When W2TaS2Se4 in P3m1 is calculated with HSE06, the DOS near E_F (about ±0.2 eV) is 0.359 states/eV per atom. When Ag2KSbSe4 in I-42m ((100) biaxial strain, ε = +0.5%) is calculated with optB88-vdW, the DOS near E_F (about ±0.2 eV) is 0.019 states/eV per atom. We ran r2SCAN on PtIrSr2N2 in Pmmm and found that its DOS near E_F (about ±0.2 eV) is 0.280 states/eV per atom, its direction-averaged Drude plasma frequency is 5.167 eV and its mean ρ_0 × λ over crystal directions is 15.45 10⁻¹⁶ Ω m². We ran r²SCAN-L on WP2 in Cmc21 (+6.75% shear strain between [010] and [100]) and found that its DOS near E_F (about ±0.2 eV) is 0.179 states/eV per atom. We ran PBEsol on Al2Ga2Ca in P4/nmm and found that its DOS near E_F (about ±0.2 eV) is 0.222 states/eV per atom. We ran PBEsol on Al2PtCu in Pmmm (in the unit cell of IrPtAl2) and found that its DOS near E_F (about ±0.2 eV) is 0.323 states/eV per atom, its average v_F is 7.472 10⁵ m/s, its direction-averaged Drude plasma frequency is 6.660 eV and its mean ρ_0 × λ over crystal directions is 9.851 10⁻¹⁶ Ω m². When Zn4Si in I4/m (in the unit cell of Al4Si) is calculated with HISS, the DOS near E_F (about ±0.2 eV) is 0.266 states/eV per atom. We ran optPBE-vdW on Zr2NbCo2 in Immm and found that its DOS near E_F (about ±0.2 eV) is 0.961 states/eV per atom. When Ti5Mo in P4/mmm is calculated with r²SCAN-L, the DOS near E_F (about ±0.2 eV) is 1.928 states/eV per atom. We ran rVV10 on AuF2 in Cmce (+1% uniaxial deformation along [001]) and found that its DOS near E_F (about ±0.2 eV) is 0.530 states/eV per atom, its ΔE vs. the undeformed cell is 0.096 meV per atom and its applied uniaxial stress (σ > 0 for tension) is 0.211 GPa. When Cu2PtTi in P4/mmm is calculated with LDA, the DOS near E_F (about ±0.2 eV) is 1.283 states/eV per atom and the average v_F is 2.353 10⁵ m/s. When Ag4PdSr in P-6m2 ((10-10) biaxial strain, ε = -3%) is calculated with LDA, the DOS near E_F (about ±0.2 eV) is 0.282 states/eV per atom. When SnVS3Se in P3m1 is calculated with rVV10, the DOS near E_F (about ±0.2 eV) is 0.342 states/eV per atom, the spin polarization near E_F is 90.52 % and the maximum spin magnetic moment on a single atom is 1.155 μ_B. When Ga3PtY3Si2 in P-62m is calculated with HSEsol, the DOS near E_F (about ±0.2 eV) is 0.345 states/eV per atom. When Ti5Pt3 in Im-3m is calculated with PBEsol, the DOS near E_F (about ±0.2 eV) is 0.921 states/eV per atom, the arithmetic mean of the Voigt and Reuss shear moduli is 49.84 GPa, the Hill-averaged Young's modulus is 137.4 GPa, the c11 is 244.5 GPa, the c12 is 159.9 GPa and the c44 is 55.59 GPa. When Al4N3Sb in Pmm2 is calculated with SCAN, the DOS near E_F (about ±0.2 eV) is 0.124 states/eV per atom. When CoIrSi2 in Pmn21 is calculated with HSE06, the DOS near E_F (about ±0.2 eV) is 0.106 states/eV per atom. When Au2ScHgSi2 in P-6m2 ((0001) biaxial strain, ε = +1.5%) is calculated with WC, the DOS near E_F (about ±0.2 eV) is 0.315 states/eV per atom. When NiNbGe in F-43m (in the unit cell of NbNiSn) is calculated with HSE06, the DOS near E_F (about ±0.2 eV) is 0.679 states/eV per atom, the spin polarization near E_F is 25.59 % and the maximum spin magnetic moment on a single atom is 0.196 μ_B. When WPtAl in P4/nmm is calculated with LAK, the DOS near E_F (about ±0.2 eV) is 0.370 states/eV per atom. When Pt2Ta in Cmcm (+4.5% [001]/[100] shear strain) is calculated with LDA, the DOS near E_F (about ±0.2 eV) is 0.412 states/eV per atom. When Pb2FeLiO6 in R3 is calculated with optPBE-vdW, the DOS near E_F (about ±0.2 eV) is 0.371 states/eV per atom, the spin polarization near E_F is -67.63 % and the maximum spin magnetic moment on a single atom is 1.486 μ_B. We ran HSE12s on B2PSb in C2/m and found that its DOS near E_F (about ±0.2 eV) is 0.338 states/eV per atom and its average v_F is 11.23 10⁵ m/s. We ran optPBE-vdW on In5AgCa in P4/mmm and found that its DOS near E_F (about ±0.2 eV) is 0.448 states/eV per atom. When CSi3 in P-3m1 is calculated with vdW-DF3-opt2, the DOS near E_F (about ±0.2 eV) is 0.177 states/eV per atom. When ordered GdP0.75Sb0.25 in Cmmm is calculated with PBEsol, the DOS near E_F (about ±0.2 eV) is 0.129 states/eV per atom, the spin polarization near E_F is 22.35 %, the arithmetic mean of the Voigt and Reuss shear moduli is 49.93 GPa, the Hill-averaged Young's modulus is 123.6 GPa, the maximum spin magnetic moment on a single atom is 6.960 μ_B and the Poisson's ratio from the Hill-averaged bulk and shear moduli is 0.237. When YLa3O in Pm-3m is calculated with r2SCAN (remark: doubtful), the DOS near E_F (about ±0.2 eV) is 0.795 states/eV per atom. When SnTi3 in Pm-3n is calculated with MS2 (remark: doubtful: the average over energy may be far from the value at the Fermi level itself, and can even change the other way), the DOS near E_F (about ±0.2 eV) is 1.608 states/eV per atom. When Y2BaO2 in I4/mmm is calculated with BLYP, the DOS near E_F (about ±0.2 eV) is 0.614 states/eV per atom, the arithmetic mean of the Voigt and Reuss shear moduli is 18.53 GPa, the Hill-averaged Young's modulus is 47.43 GPa, the c11 is 78.27 GPa, the c12 is 15.47 GPa and the c13 is 21.24 GPa. We ran LAK on TiV2SiC4 in P3m1 (in the unit cell of Ta2TiSiC4) and found that its DOS near E_F (about ±0.2 eV) is 0.474 states/eV per atom. We ran AM05 on NbTi3N4 in Pmm2 and found that its DOS near E_F (about ±0.2 eV) is 0.802 states/eV per atom and its maximum spin magnetic moment on a single atom is 0.033 μ_B. We ran TPSS on CuRh2Hf in P4/mmm and found that its DOS near E_F (about ±0.2 eV) is 0.872 states/eV per atom and its average v_F is 2.878 10⁵ m/s.